Calculated properties

## tetragonal Sc₂CrPd₉ (P4/mmm)
DFT (PBEsol) results
ΔE_f: -0.6 eV per atom

## cubic PuGa₃ (Pm-3m)
DFT (PBEsol) results
ΔE_f: -0.5 eV per atom

## trigonal Re₂SnS₆ (P3m1)
r2SCAN+D3(BJ) results
ΔE_f: -0.3 eV per atom

## LaYCu2Ni2 (P-3m1)
r2SCAN meta-GGA results
ΔE_f: -0.3 eV per atom

## trigonal PbCo₂F₆ (P-31m)
MS-PBEl results
remark: doubtful: it includes the strain energy of another functional's geometry
ΔE_f: -2.0 eV per atom

## orthorhombic CoRu₃Ni₃ (Imm2)
r2SCAN meta-GGA results
remark: doubtful: it includes the strain energy of another functional's geometry
ΔE_f: 0.2 eV per atom

## triclinic Cd₂GeSiAs₄ (P1)
DFT (PBEsol) results
ΔE_f: 0.0 eV per atom

## rhombohedral SnCN₂ (R-3m)
RPA@r2SCAN results
ΔE_f: 0.4 eV per atom

## TiPt2SSe5 (Cm)
r2SCAN+D3(BJ) results
ΔE_f: -0.7 eV per atom

## trigonal Al₃SbAs₂ (P-3m1), P3m1-ordered, unlike-pair fraction 33%
HSE06 hybrid DFT results
remark: doubtful: it includes the strain energy of another functional's geometry
ΔE_f: -0.2 eV per atom

## In3Ga3Se4Te2, sheet
DFT-LDA results
remark: doubtful: it includes the strain energy of another functional's geometry
ΔE_f: -0.4 eV per atom

## 2H-WSSe
r2SCAN+rVV10 results
remark: doubtful: it includes the strain energy of another functional's geometry
ΔE_f: -0.8 eV per atom